First-principles data

a CaSrBa2(110) slab (P4mm, tetragonal) (10.1 Å film) was studied in PET-OMat-S (machine-learned potential), where its surface energy equals 0.24 J/m2.
Within GGA-PBEsol, a Sn5Pd2La4(110) slab (C2/m, monoclinic) (8.6 Å film) is found to have a surface energy of 1.16 J/m2.
Within rVV10, a MoCuO4-III(100) slab (13.9 Å film) (remark: not the ground state; doubtful: it includes the strain energy of another functional's geometry) is found to have a surface energy of 2.55 J/m2.
Within HISS, a BiNa2Rb(110) slab (Fm-3m, cubic) (11.3 Å film) (remark: doubtful: it includes the strain energy of another functional's geometry) is found to have a surface energy of 0.24 J/m2.